Simulation summary

| Compound | Space group | System | Functional | Remark | Result |
|---|---|---|---|---|---|
| tetragonal IrNb2Rh | P4/mmm, tetragonal | - | DFT-r2SCAN | - | formation energy -0.53 eV per atom |
| tetragonal AlGaTi | I41/amd, tetragonal | Zr dopant on a Ti site, 1 in 8 | HISS | - | density of states within about 0.4 eV of the Fermi level 0.295 states/eV per atom |
| orthorhombic C3Ta2Ti | Pmmm, orthorhombic | neutral Ta-on-Ti antisite, 48-atom cell, from the pure elements | DFT-PBEsol | - | formation energy 0.71 eV |
| InAl2As3 | Pmn21 | (100) surface, 12.3 Å film | HISS | doubtful: it includes the strain energy of another functional's geometry | surface energy 0.76 J/m² |
| In2Ga4As5Sb | Pm | neutral In vacancy (next to 4 As), 24-atom cell, from the pure elements | DFT-r2SCAN | doubtful | formation energy 3.24 eV |
| hexagonal Al5Ga | P-6m2, hexagonal | - | optB88-vdW | doubtful: it includes the strain energy of another functional's geometry | formation energy 0.05 eV per atom |
| triclinic Al2Au8Zn | P-1, triclinic | (001) face, 19.8 Å film | DFT-r2SCAN | doubtful: the cells may differ in a second way, such as a distortion that only some of them made, so their differences needn't come from the stated change | work function 4.88 eV |
| Zn4Ge4Te3Se | P3m1 | - | DFT-PBEsol | - | density 6.615 g/cm³; mean distance to the nearest neighbour 2.687 Å; lattice constant a 7.800 Å; lattice constant c 4.830 Å; mean distance from Te to its 6 nearest neighbours 2.850 Å; mean distance from Se to its 6 nearest neighbours 2.729 Å |
| hexagonal MoS3TeV | P-6m2, hexagonal | - | r2SCAN+D3(BJ) | - | density of states within about 0.4 eV of the Fermi level 0.326 states/eV per atom; spin polarisation near the Fermi level -26.07 %; largest spin moment on one atom 0.970 μB |
| trigonal HgSe2TeZn2 | P3m1, trigonal | (11-20) face, 6.3 Å film | DFT-HSE06 | - | ionization potential 5.97 eV |
| tetragonal NaORb | P4/nmm, tetragonal | - | DFT-r2SCAN | - | computed widest gap near the Fermi level 2.932 eV; computed gap between filled and empty levels 2.932 eV |
| orthorhombic As2PtRb2 | Cmcm, orthorhombic | (100) face, 9.9 Å film | DFT-r2SCAN | - | mean distance to the nearest neighbour 2.824 Å; distance between the film's outermost nuclei 9.074 Å; shortest distance between two atoms 2.443 Å |
| HfS3Se3Sn2 | - | sheet | DFT-HSE06 | - | ionization potential 6.58 eV |
| triclinic Al4In2N3P3 | P1, triclinic | - | MS-PBEl | - | density of states within about 0.4 eV of the Fermi level 0.089 states/eV per atom |
| Zr3GeO8 | I-42m | As substituting for Ge, 1 in 4 | DFT-PBEsol | - | net spin moment of the cell 1 μB; largest spin moment on one atom 0.168 μB |
| orthorhombic Ba3HfO9Ti2 | Amm2, orthorhombic | N dopant on an O site (next to 2 Ti), 11.1% N | DFT-r2SCAN | doubtful | largest spin moment on one atom 0.601 μB |
| delafossite AgInO2 | R-3m, rhombohedral | Y dopant on an In site, 1 in 7 | DFT-r2SCAN | - | lattice constant a 3.314 Å; lattice constant c 18.93 Å; mean distance from the doped site to its 6 nearest neighbours 2.262 Å; change in volume per atom 1.700 % |
| monoclinic CoSi2Ta2 | C2/m, monoclinic | (100) face, 4.2 Å film | DFT-r2SCAN | - | surface energy 2.63 J/m² |
| triclinic CGeSi | P1, triclinic | Pb dopant on a Ge site (site 3 of 4), 1 in 8 | MS1 | - | density of states within about 0.4 eV of the Fermi level 0.124 states/eV per atom |
| ZrIn6 | Fm-3m | - | MS-B86bl | - | density of states within about 0.4 eV of the Fermi level 0.530 states/eV per atom |
| monoclinic Lu4O7S | Cm, monoclinic | - | DFT-HSE06 | - | mean electron effective mass 1.43 electron masses |
| PbGe4O9 | C2 | neutral O vacancy (site 5 of 5), 28-atom cell | DFT-PBEsol | - | computed widest gap near the Fermi level 2.367 eV; computed gap between filled and empty levels 2.367 eV |
| Co6Hf2ZrSi6 | Fmmm | Ga substituting for Si (site 2 of 2), 1 in 18 | DFT-r2SCAN | - | substitution energy 1.18 eV |
| Ni3Cu4 | C2/m | (100) surface, 16.1 Å film | DFT-r2SCAN | - | work function 4.39 eV |